First-principles data

| Formula | Space group | System | Method | Result |
|---|---|---|---|---|
| AsBaInO6Sr | F-43m | - | HSE06 | V/N 12.7 Å³ per atom |
| KLiCdS2 | P3m1 | - | r2SCAN | formation energy from the elements -1.24 eV atom⁻¹ |
| MgHfO3 (magnesium hafnate) | R3c | - | HISS | calculated band-gap energy 7.94 eV |
| Al4NP3 | Amm2 | under 4 GPa pressure | WC | V/N 16.9 Å³ per atom |